Calculated properties

Formula & Symmetry & Method & Volume [Å³/atom] \\
\hline
Ni3Pd2Co & Amm2, no. 38 & PBE & 12.5 \\